Relaxed structures from a DFT study of a Si vacancy near the interface of SiO2 on Si(111)

They can include metastable forms and reference structures, such as a clean host or a free molecule. Learned potentials proposed many of the starting structures, and made any amorphous part.

A periodic cell (H6O85Si181, charge +1, net moment 1 μB), relaxed in r2SCAN:
272
Lattice="11.5491 0 0 0 13.3358 0 -0.2515 0.7446 30.4363" pbc="T T T"
Si 7.573 0.2 0.632
Si 9.537 3.627 0.577
Si 11.422 0.291 0.687
Si 1.955 3.457 0.72
Si 0.023 6.895 0.71
Si 3.745 6.933 0.706
Si 1.842 10.279 0.717
Si 5.592 10.329 0.702
Si 9.581 10.255 0.658
Si 3.767 0.397 0.759
Si 5.665 3.599 0.805
Si 7.613 6.845 0.812
Si 7.582 9.163 1.339
Si 7.633 2.462 1.388
Si 11.457 2.514 1.441
Si 1.835 12.528 1.421
Si 9.517 12.476 1.448
Si 1.89 5.722 1.474
Si 9.601 5.813 1.485
Si 3.735 9.147 1.52
Si 11.483 9.132 1.48
Si 5.649 12.525 1.51
Si 5.651 5.821 1.556
Si 3.811 2.503 1.743
Si 7.63 2.481 3.784
Si 11.46 2.507 3.822
Si 1.861 5.783 3.847
Si 9.572 5.819 3.844
Si 11.465 9.147 3.838
Si 7.605 9.171 3.755
Si 1.834 12.512 3.802
Si 9.528 12.493 3.812
Si 5.673 5.833 3.896
Si 3.756 9.155 3.87
Si 5.673 12.512 3.865
Si 3.779 2.499 4.038
Si 9.539 1.379 4.609
Si 7.625 4.708 4.599
Si 1.832 8.02 4.629
Si 5.699 8.067 4.631
Si 9.52 8.056 4.606
Si 3.742 11.393 4.631
Si 7.605 11.384 4.611
Si 11.459 11.386 4.595
Si 1.812 1.375 4.662
Si 5.729 1.381 4.685
Si 3.769 4.732 4.728
Si 11.474 4.709 4.656
Si 1.818 1.379 7.023
Si 5.713 1.387 7.036
Si 9.535 1.387 6.979
Si 7.622 4.724 6.967
Si 11.465 4.72 7.012
Si 1.835 8.035 6.993
Si 5.7 8.069 6.993
Si 9.528 8.061 6.985
Si 3.754 11.397 6.993
Si 7.617 11.401 6.989
Si 11.456 11.393 6.961
Si 3.769 4.731 7.064
Si 1.821 10.27 7.747
Si 3.762 0.282 7.798
Si 7.627 0.286 7.825
Si 11.439 0.264 7.795
Si 1.832 3.608 7.804
Si 5.712 3.617 7.796
Si 9.529 3.607 7.771
Si 7.609 6.942 7.788
Si 11.449 6.944 7.797
Si 3.773 6.958 7.803
Si 5.689 10.292 7.772
Si 9.539 10.287 7.778
Si 9.526 3.617 10.129
Si 1.818 10.27 10.1
Si 5.697 10.294 10.129
Si 9.544 10.302 10.148
Si 3.761 0.286 10.169
Si 7.619 0.318 10.202
Si 11.435 0.27 10.158
Si 1.832 3.617 10.156
Si 5.719 3.629 10.152
Si 11.453 6.947 10.171
Si 3.779 6.954 10.159
Si 7.609 6.952 10.161
Si 3.781 2.538 10.913
Si 11.439 2.504 10.913
Si 1.85 5.841 10.939
Si 9.518 5.822 10.944
Si 3.754 9.189 10.882
Si 7.623 9.19 10.925
Si 1.818 12.479 10.9
Si 5.696 12.507 10.943
Si 7.625 2.557 11.027
Si 5.69 5.829 10.976
Si 11.455 9.172 10.951
Si 9.511 12.515 10.997
Si 3.748 9.201 13.22
Si 1.806 12.465 13.248
Si -0.109 2.512 13.261
Si 3.785 2.559 13.265
Si 1.855 5.849 13.303
Si 9.517 5.824 13.309
Si -0.084 9.175 13.322
Si 7.645 9.193 13.286
Si 5.703 12.499 13.304
Si 7.641 2.632 13.437
Si 5.689 5.846 13.358
Si 9.485 12.534 13.375
Si 1.854 1.386 13.87
Si 5.699 1.423 14.008
Si -0.075 4.727 14.048
Si 5.681 8.105 13.963
Si 3.751 11.394 14.041
Si 9.543 8.031 14.084
Si 1.872 8.072 14.081
Si 11.407 11.4 14.108
Si 9.539 1.442 14.181
Si 3.752 4.749 14.2
Si 7.584 11.374 14.212
Si 7.592 4.881 14.379
Si 1.866 1.304 16.152
Si 5.694 1.25 16.33
Si 5.692 8.112 16.258
Si 0.016 4.73 16.386
Si 9.446 7.73 16.421
Si 1.914 8.06 16.44
Si 3.719 11.314 16.383
Si 11.295 11.315 16.467
Si 9.538 1.536 16.568
Si 7.559 11.318 16.637
Si 3.716 4.78 16.657
Si 8.063 5.656 16.796
Si 1.742 10.297 17.145
Si 3.726 13.539 17.072
Si -0.032 13.63 17.126
Si 1.783 3.4 17.189
Si 0.005 6.933 17.186
Si 7.631 13.633 17.246
Si 5.392 3.311 17.322
Si 3.922 7.09 17.349
Si 9.41 9.98 17.315
Si 5.566 10.181 17.317
Si 9.64 3.846 17.38
O 6.923 5.868 18.044
H 3.737 13.61 18.55
O 0.478 0.459 18.692
O 6.16 3.548 18.731
O 1.53 2.975 18.772
O 1.663 10.363 18.777
O 7.404 0.526 18.861
O 4.235 7.449 18.943
O 5.266 9.89 18.931
O 9.988 3.87 19.006
O 9.519 9.755 18.951
Si 6.615 4.992 19.416
Si 0.228 6.853 19.526
Si 1.164 1.62 19.598
H 1.315 5.895 19.84
Si 4.58 8.75 19.891
O 8.096 11.64 19.988
O 10.355 6.276 20.138
O 0.634 8.322 20.133
O 7.99 4.952 20.234
Si 1.65 9.595 20.194
Si 8.039 13.234 20.201
O 2.502 1.036 20.285
Si 9.607 4.833 20.266
O 9.498 0.524 20.443
Si 8.95 10.321 20.36
O 5.428 5.359 20.469
O 3.173 9.192 20.539
O 0.114 1.937 20.773
O 8.017 9.248 21.112
O 5.574 8.487 21.153
O 1.193 10.672 21.296
O 10.139 10.693 21.357
Si 10.639 0.918 21.511
O 4.76 1.283 21.511
O 7.152 13.574 21.469
Si 3.166 1.393 21.709
O 9.981 4.192 21.674
Si -0.088 11.295 22.04
O -0.149 12.906 21.952
O 2.762 2.904 22.133
Si 5.273 5.497 22.107
Si 6.732 9.165 22.093
Si 5.997 0.783 22.415
O 1.445 6.726 22.517
O 6.688 6.119 22.565
O 3.994 6.39 22.602
O 6.298 10.627 22.626
O 10.085 1.794 22.759
O 5.229 4.071 22.868
H 0.651 7.096 22.911
O 2.636 13.727 22.868
Si 10.468 3.369 22.968
O 0.485 3.552 23.18
O 6.599 1.95 23.333
O 5.499 12.953 23.383
Si 2.037 3.382 23.511
Si 2.639 6.302 23.535
O 7.099 8.392 23.483
O -0.033 10.841 23.573
Si 6.013 11.538 23.932
Si 6.008 3.266 24.037
O 2.598 4.776 24.044
Si 7.032 6.848 23.963
O 9.804 3.984 24.289
Si 2.249 0.675 24.428
O 8.429 6.288 24.589
O 2.304 2.272 24.653
O 7.258 4.018 24.698
O 0.73 13.566 24.684
O 4.807 10.994 24.849
O 2.417 7.14 24.923
O 2.284 10.873 24.943
O 7.325 11.729 24.871
H 9.843 13.04 24.89
O 5.798 6.534 24.991
Si 0.706 10.561 24.975
Si 8.642 4.74 25.087
O 4.983 2.926 25.241
O 0.595 8.988 25.261
O 3.293 13.229 25.383
Si 3.529 11.638 25.609
Si 11.09 13.029 25.651
Si 1.512 7.905 26.037
O 0.007 11.52 26.074
Si 7.554 11.966 26.462
Si 5.747 6.237 26.596
O 8.978 4.656 26.662
Si 5.069 3.24 26.834
O 7.582 13.536 26.833
O 0.393 7.106 26.93
O 8.953 11.271 26.886
O 5.817 4.673 26.987
O 10.933 13.959 26.95
O 7.049 7.017 27.109
O 2.516 8.574 27.121
O 4.386 6.778 27.244
O 3.745 11.419 27.2
O 6.366 11.285 27.291
O 3.623 3.302 27.533
O 5.889 2.071 27.573
O 10.89 3.159 27.769
O 10.657 9.35 27.77
Si 7.27 1.336 27.939
O 1.542 1.79 27.905
O 8.44 2.42 27.897
Si 9.379 3.717 27.921
Si -0.058 1.673 28.029
O 9.492 7.029 28.03
Si 10.937 7.759 28.037
Si 3.786 8.069 27.991
O 4.924 9.21 28.012
Si 5.019 10.822 28.012
Si 9.334 10.244 28.075
O 8.089 9.211 28.229
Si 7.991 7.599 28.254
Si 2.686 2.641 28.664
O 7.2 0.721 29.432
O 9.232 4.462 29.354
O 9.488 11.078 29.448
O 11.066 1.109 29.481
O 0.013 7.583 29.512
O 3.375 7.686 29.497
O 5.049 11.332 29.533
O 3.512 1.587 29.594
O 1.997 3.826 29.559
O 7.306 7.19 29.646
H 1.608 10.974 29.661
H 5.25 4.351 29.759

A periodic cell (H6O85Si181), relaxed in r2SCAN:
272
Lattice="11.5491 0 0 0 13.3358 0 -0.2515 0.7446 30.4363" pbc="T T T"
Si 7.579 0.221 0.628
Si 9.535 3.644 0.562
Si 9.581 10.278 0.649
Si 11.424 0.31 0.688
Si 1.947 3.478 0.737
Si 0.027 6.918 0.712
Si 3.749 6.948 0.709
Si 1.843 10.305 0.714
Si 5.596 10.354 0.691
Si 3.769 0.419 0.776
Si 5.662 3.624 0.813
Si 7.613 6.867 0.807
Si 7.583 9.187 1.337
Si 7.633 2.484 1.386
Si 11.45 2.533 1.446
Si 1.836 12.552 1.43
Si 1.89 5.745 1.484
Si 9.603 5.832 1.475
Si 3.739 9.17 1.51
Si 11.483 9.158 1.475
Si 5.654 12.546 1.51
Si 9.519 12.497 1.451
Si 5.655 5.845 1.567
Si 3.809 2.528 1.755
Si 7.631 2.509 3.784
Si 11.457 2.533 3.829
Si 9.574 5.844 3.839
Si 7.605 9.202 3.757
Si 11.464 9.178 3.833
Si 1.834 12.542 3.809
Si 9.527 12.523 3.816
Si 1.861 5.811 3.856
Si 5.676 5.864 3.908
Si 3.757 9.185 3.863
Si 5.675 12.54 3.865
Si 3.78 2.529 4.049
Si 9.536 1.409 4.621
Si 7.628 4.736 4.604
Si 1.831 8.052 4.624
Si 5.697 8.102 4.639
Si 9.522 8.083 4.601
Si 3.744 11.423 4.632
Si 7.606 11.415 4.62
Si 11.457 11.417 4.596
Si 1.812 1.406 4.671
Si 5.731 1.408 4.688
Si 11.473 4.736 4.665
Si 3.77 4.762 4.739
Si 1.82 1.413 7.034
Si 5.716 1.418 7.038
Si 9.533 1.424 6.994
Si 7.626 4.756 6.973
Si 11.466 4.75 7.025
Si 1.831 8.073 6.986
Si 5.696 8.11 7.004
Si 9.53 8.092 6.98
Si 3.754 11.434 6.995
Si 7.615 11.441 7
Si 11.452 11.43 6.958
Si 3.771 4.765 7.074
Si 1.817 10.309 7.74
Si 3.766 0.317 7.808
Si 7.625 0.327 7.85
Si 11.438 0.3 7.803
Si 1.836 3.641 7.821
Si 5.717 3.646 7.802
Si 9.528 3.643 7.794
Si 3.763 6.996 7.804
Si 7.61 6.979 7.783
Si 11.452 6.978 7.799
Si 5.686 10.336 7.789
Si 9.537 10.319 7.772
Si 1.81 10.317 10.088
Si 9.541 10.336 10.139
Si 3.768 0.33 10.181
Si 11.436 0.309 10.166
Si 7.618 0.374 10.234
Si 1.842 3.648 10.175
Si 5.727 3.661 10.157
Si 9.526 3.662 10.158
Si 3.759 6.994 10.156
Si 7.608 6.993 10.151
Si 11.458 6.982 10.174
Si 5.69 10.351 10.15
Si 11.443 2.541 10.928
Si 3.797 2.573 10.942
Si 5.681 5.872 10.937
Si 3.736 9.235 10.87
Si 7.618 9.231 10.916
Si 11.454 9.211 10.943
Si 1.823 12.523 10.903
Si 1.844 5.869 10.969
Si 9.52 5.877 10.952
Si 9.51 12.544 10.992
Si 5.697 12.565 10.99
Si 7.628 2.615 11.088
Si 3.708 9.262 13.2
Si -0.1 2.547 13.275
Si 3.821 2.61 13.298
Si 1.852 5.859 13.343
Si 5.666 5.901 13.293
Si 9.515 5.898 13.315
Si -0.085 9.228 13.311
Si 7.623 9.236 13.272
Si 1.817 12.525 13.252
Si 5.704 12.584 13.366
Si 9.479 12.566 13.363
Si 7.638 2.743 13.523
Si 1.878 1.439 13.881
Si 5.627 8.16 13.882
Si 5.723 1.508 14.147
Si -0.106 4.756 14.083
Si 1.852 8.095 14.076
Si 9.54 8.11 14.079
Si 3.747 11.442 14.055
Si 11.419 11.451 14.093
Si 9.542 1.466 14.169
Si 3.783 4.792 14.241
Si 7.579 11.406 14.21
Si 7.573 5.075 14.394
Si 1.941 1.32 16.163
Si 5.651 8.046 16.176
Si 11.39 4.637 16.43
Si 9.47 7.867 16.433
Si 1.887 7.974 16.434
Si 3.734 11.315 16.4
Si 11.376 11.29 16.448
Si 9.633 1.259 16.531
Si 5.752 1.374 16.5
Si 7.55 11.266 16.632
Si 3.972 4.662 16.686
Si 7.418 6.6 16.658
O 7.823 3.728 17.095
Si 1.768 10.212 17.136
Si 0.106 13.544 17.101
Si 3.801 13.555 17.099
Si 1.834 3.431 17.184
Si -0.07 6.868 17.161
Si 7.636 13.543 17.219
Si 3.894 6.982 17.291
Si 5.564 10.113 17.276
Si 9.469 10.064 17.31
Si 9.451 3.44 17.366
Si 6.167 3.505 17.521
O 6.941 6.141 18.207
H 3.71 13.557 18.575
O 0.545 13.76 18.686
O 7.483 0.506 18.844
O 1.542 2.975 18.765
O 1.615 10.276 18.77
O 4.231 7.383 18.884
O 5.253 9.821 18.892
O 9.804 3.711 18.954
O 9.555 9.855 18.956
Si 6.544 4.993 19.346
Si 0.171 6.751 19.483
Si 1.204 1.61 19.573
H 1.26 5.797 19.799
Si 4.563 8.673 19.838
O 10.301 6.131 20.066
O 0.589 8.212 20.119
O 8.015 11.623 20.084
Si 9.504 4.714 20.207
O 7.896 4.87 20.232
Si 1.615 9.48 20.17
Si 8.068 13.228 20.204
O 2.544 1.051 20.279
Si 8.932 10.325 20.372
O 9.569 13.752 20.426
O 5.354 5.254 20.46
O 3.148 9.089 20.496
O 0.145 1.898 20.755
O 5.56 8.434 21.114
O 8.016 9.195 21.065
O 1.158 10.534 21.299
O 10.094 10.691 21.409
Si 10.701 0.848 21.484
O 4.786 1.337 21.522
O 7.216 13.717 21.451
O 9.912 4.073 21.616
Si 3.188 1.42 21.702
O -0.057 12.849 21.919
Si 6.728 9.103 22.042
Si -0.082 11.238 22.034
O 2.749 2.92 22.132
Si 5.242 5.425 22.091
Si 6.018 0.797 22.406
O 6.662 6.047 22.542
O 1.449 6.748 22.523
O 3.985 6.34 22.612
O 6.31 10.559 22.613
O 10.129 1.704 22.742
Si 10.44 3.299 22.919
O 5.203 4.017 22.893
H 0.658 7.135 22.906
O 2.667 13.742 22.858
O 0.449 3.554 23.142
O 5.516 12.893 23.276
O 6.569 1.899 23.433
O 7.108 8.327 23.429
Si 1.996 3.382 23.498
Si 2.63 6.292 23.54
O -0.028 10.826 23.581
Si 7.029 6.791 23.922
Si 6.026 11.506 23.888
Si 5.977 3.241 24.079
O 2.54 4.772 24.058
O 9.752 3.891 24.243
Si 2.256 0.675 24.411
O 8.435 6.236 24.539
O 2.261 2.272 24.643
O 7.226 3.997 24.74
O 0.745 13.534 24.669
O 4.817 10.997 24.825
O 7.325 11.733 24.844
O 2.43 7.134 24.933
O 2.295 10.876 24.939
H 9.855 13.035 24.897
O 5.814 6.51 24.984
Si 0.718 10.557 24.976
Si 8.638 4.696 25.059
O 4.943 2.941 25.285
O 0.611 8.984 25.269
O 3.311 13.236 25.363
Si 3.545 11.644 25.589
Si 11.106 13.02 25.647
Si 1.524 7.901 26.043
O 0.019 11.512 26.08
Si 7.551 11.969 26.436
O 9.012 4.653 26.631
Si 5.768 6.239 26.591
O 7.563 13.537 26.821
Si 5.066 3.259 26.87
O 0.4 7.11 26.939
O 8.953 11.28 26.87
O 10.962 13.957 26.945
O 5.832 4.684 27.018
O 7.071 7.025 27.095
O 2.526 8.573 27.128
O 4.41 6.794 27.235
O 3.759 11.427 27.182
O 6.373 11.274 27.267
O 5.885 2.08 27.597
O 3.626 3.34 27.575
O 10.899 3.157 27.764
O 10.658 9.361 27.765
Si 7.273 1.341 27.931
O 1.554 1.801 27.915
O 8.444 2.422 27.859
Si 9.388 3.717 27.901
Si -0.045 1.675 28.028
O 9.5 7.039 28.045
Si 10.944 7.772 28.041
Si 3.799 8.072 27.995
O 4.926 9.223 28.029
Si 5.027 10.833 28.004
Si 9.335 10.259 28.064
O 8.094 9.223 28.22
Si 7.997 7.61 28.251
Si 2.683 2.662 28.687
O 9.228 4.458 29.336
O 7.226 0.732 29.427
O 9.485 11.098 29.436
O 11.07 1.115 29.48
O 0.026 7.608 29.515
O 3.388 7.676 29.497
O 5.065 11.363 29.519
O 3.514 1.609 29.611
O 1.979 3.84 29.575
O 7.298 7.21 29.639
H 1.607 11.011 29.657
H 5.242 4.382 29.767

A periodic cell (H6O85Si181, charge +2), relaxed in HSE06:
272
Lattice="11.5491 0 0 0 13.3358 0 -0.2515 0.7446 30.4363" pbc="T T T"
Si 7.581 0.223 0.65
Si 9.539 3.632 0.576
Si 11.432 0.301 0.703
Si 0.023 6.912 0.729
Si 3.747 6.943 0.723
Si 1.84 10.296 0.742
Si 5.591 10.343 0.708
Si 9.581 10.268 0.677
Si 3.769 0.415 0.791
Si 1.955 3.473 0.751
Si 5.667 3.615 0.839
Si 7.614 6.864 0.835
Si 7.637 2.48 1.409
Si 7.58 9.182 1.359
Si 1.839 12.543 1.447
Si 11.456 2.525 1.454
Si 1.889 5.738 1.49
Si 9.603 5.821 1.489
Si 11.483 9.148 1.5
Si 3.735 9.161 1.53
Si 5.655 12.538 1.515
Si 9.522 12.491 1.46
Si 5.653 5.838 1.577
Si 3.812 2.52 1.77
Si 7.631 2.499 3.798
Si 11.456 2.522 3.833
Si 9.57 5.831 3.847
Si 7.601 9.191 3.768
Si 1.832 12.529 3.818
Si 9.527 12.512 3.821
Si 1.858 5.8 3.86
Si 5.672 5.851 3.913
Si 3.753 9.171 3.879
Si 11.461 9.163 3.853
Si 5.673 12.527 3.868
Si 3.777 2.516 4.061
Si 9.537 1.396 4.62
Si 7.624 4.725 4.605
Si 1.829 8.035 4.636
Si 5.696 8.085 4.641
Si 9.516 8.068 4.607
Si 3.743 11.409 4.633
Si 7.604 11.404 4.618
Si 11.454 11.404 4.6
Si 1.808 1.393 4.67
Si 5.729 1.395 4.687
Si 11.471 4.724 4.662
Si 3.766 4.75 4.738
Si 1.812 1.396 7.026
Si 5.71 1.401 7.034
Si 9.53 1.408 6.987
Si 7.619 4.742 6.969
Si 11.459 4.737 7.016
Si 1.826 8.051 6.997
Si 5.693 8.088 6.999
Si 9.52 8.076 6.982
Si 3.749 11.414 6.991
Si 7.611 11.424 6.992
Si 11.447 11.412 6.958
Si 3.765 4.749 7.07
Si 1.812 10.289 7.733
Si 3.758 0.3 7.791
Si 7.622 0.309 7.83
Si 11.433 0.282 7.791
Si 1.827 3.624 7.8
Si 5.71 3.631 7.788
Si 9.523 3.628 7.776
Si 3.766 6.976 7.801
Si 7.603 6.959 7.785
Si 11.437 6.96 7.797
Si 5.684 10.313 7.768
Si 9.531 10.303 7.766
Si 11.429 0.287 10.149
Si 1.826 3.633 10.148
Si 5.716 3.643 10.14
Si 9.518 3.644 10.135
Si 1.804 10.291 10.077
Si 5.687 10.316 10.12
Si 9.531 10.318 10.13
Si 3.756 0.305 10.158
Si 7.611 0.346 10.207
Si 3.765 6.972 10.152
Si 7.597 6.971 10.154
Si 11.434 6.964 10.17
Si 11.432 2.521 10.898
Si 3.779 2.555 10.898
Si 1.834 5.857 10.921
Si 3.735 9.212 10.851
Si 7.612 9.209 10.908
Si 11.443 9.194 10.929
Si 1.814 12.498 10.881
Si 5.689 12.529 10.932
Si 7.621 2.589 11.04
Si 5.681 5.84 10.953
Si 9.498 5.844 10.959
Si 9.504 12.529 10.973
Si -0.106 2.521 13.242
Si 3.786 2.582 13.247
Si 3.712 9.232 13.177
Si 1.804 12.485 13.225
Si 1.834 5.869 13.28
Si 5.671 5.863 13.326
Si 9.479 5.859 13.334
Si -0.1 9.204 13.293
Si 7.618 9.213 13.263
Si 5.694 12.521 13.289
Si 9.473 12.542 13.343
Si 7.627 2.68 13.462
Si 1.86 1.402 13.841
Si 5.63 8.131 13.887
Si 5.698 1.444 14
Si -0.102 4.738 14.009
Si 1.847 8.092 14.046
Si 3.743 11.413 14.022
Si 9.538 1.451 14.136
Si 9.527 8.08 14.072
Si 11.406 11.427 14.078
Si 3.734 4.771 14.171
Si 7.573 11.392 14.185
Si 7.558 4.955 14.446
Si 1.919 1.301 16.119
Si 5.677 8.033 16.179
Si 5.719 1.285 16.319
Si 0.044 4.777 16.343
Si 9.476 7.869 16.42
Si 1.881 8.058 16.401
Si 3.744 11.296 16.362
Si 11.337 11.312 16.43
Si 9.582 1.325 16.514
Si 3.691 4.802 16.62
Si 7.551 11.305 16.601
Si 7.44 6.574 16.707
Si 1.76 10.286 17.128
Si 3.775 13.53 17.058
Si 0.088 13.568 17.104
Si 1.807 3.382 17.172
Si -0.031 6.957 17.196
Si 5.437 3.393 17.261
Si 3.871 7.097 17.322
Si 5.588 10.127 17.276
Si 9.448 10.075 17.314
Si 7.601 13.592 17.255
Si 10.043 3.448 17.389
O 6.982 6.097 18.233
H 3.757 13.612 18.534
O 6.234 3.704 18.623
O 1.495 2.964 18.743
O 0.55 13.762 18.671
O 1.646 10.334 18.752
O 7.414 0.517 18.857
O 9.857 3.827 18.934
O 4.219 7.447 18.905
O 5.292 9.847 18.884
O 9.523 9.841 18.943
Si 6.633 5.078 19.463
Si 0.249 6.828 19.52
Si 1.206 1.595 19.588
H 1.334 5.865 19.806
Si 4.588 8.738 19.866
O 10.374 6.213 20.077
O 0.654 8.29 20.118
O 8.06 11.652 20.05
Si 1.653 9.579 20.175
Si 8.046 13.25 20.214
O 2.564 1.069 20.262
Si 9.598 4.804 20.251
O 7.996 4.932 20.285
O 9.529 0.5 20.396
Si 8.938 10.336 20.373
O 5.426 5.34 20.512
O 3.184 9.199 20.498
O 0.136 1.889 20.743
O 5.575 8.482 21.13
O 8.011 9.23 21.077
O 1.177 10.644 21.269
O 10.124 10.673 21.38
Si 10.654 0.882 21.487
O 4.785 1.312 21.533
O 7.198 13.687 21.47
O 10.051 4.121 21.601
Si 3.193 1.411 21.712
O -0.145 12.873 21.934
Si -0.089 11.264 22.042
O 2.76 2.914 22.128
Si 6.74 9.145 22.079
Si 5.263 5.477 22.155
Si 6.018 0.802 22.436
O 1.437 6.74 22.538
O 6.679 6.1 22.591
O 3.984 6.371 22.636
O 6.321 10.6 22.631
O 10.084 1.761 22.721
O 2.642 13.733 22.844
Si 10.471 3.329 22.942
O 5.226 4.054 22.911
H 0.671 7.147 22.943
O 0.479 3.494 23.188
O 5.532 12.919 23.334
O 6.583 1.937 23.409
Si 2.034 3.366 23.514
O 7.125 8.37 23.456
Si 2.622 6.295 23.559
O -0.006 10.814 23.566
Si 6.033 11.52 23.929
O 2.558 4.767 24.048
Si 7.046 6.841 23.977
Si 6.004 3.266 24.093
O 9.77 3.976 24.218
Si 2.264 0.661 24.412
O 2.327 2.255 24.642
O 8.446 6.28 24.586
O 7.257 4.025 24.733
O 0.749 13.552 24.674
O 4.816 10.987 24.832
O 2.398 7.12 24.947
O 2.296 10.861 24.948
O 7.329 11.731 24.882
H 9.862 13.069 24.914
O 5.823 6.553 25.015
Si 0.72 10.549 24.979
Si 8.656 4.733 25.081
O 4.979 2.951 25.296
O 0.603 8.98 25.271
O 3.315 13.214 25.349
Si 3.544 11.629 25.601
Si 11.117 13.031 25.66
Si 1.502 7.896 26.062
O 0.015 11.514 26.061
Si 7.548 11.966 26.476
O 9.042 4.646 26.641
Si 5.763 6.256 26.62
Si 5.079 3.269 26.885
O 8.949 11.286 26.91
O 7.551 13.532 26.852
O 5.833 4.697 27.02
O 0.377 7.113 26.953
O 10.996 13.949 26.966
O 7.061 7.034 27.132
O 2.509 8.557 27.142
O 3.756 11.43 27.191
O 4.398 6.793 27.255
O 6.363 11.268 27.29
O 5.899 2.096 27.612
O 3.641 3.341 27.59
O 8.456 2.418 27.849
O 10.91 3.146 27.782
O 10.65 9.36 27.783
Si 7.279 1.349 27.949
O 1.571 1.812 27.931
Si 9.403 3.705 27.914
Si -0.024 1.671 28.049
Si 3.784 8.069 28.01
O 4.903 9.222 28.03
Si 5.017 10.828 28.02
O 9.49 7.041 28.068
Si 10.93 7.774 28.062
Si 9.332 10.257 28.094
O 8.091 9.226 28.247
Si 7.994 7.618 28.281
Si 2.697 2.668 28.705
O 9.233 4.433 29.354
O 7.235 0.763 29.451
O 11.098 1.109 29.499
O 0.009 7.611 29.535
O 3.387 7.682 29.516
O 9.489 11.079 29.471
O 5.056 11.34 29.539
O 3.514 1.611 29.634
O 1.998 3.845 29.595
O 7.304 7.22 29.671
H 1.601 11.002 29.688
H 5.254 4.369 29.796
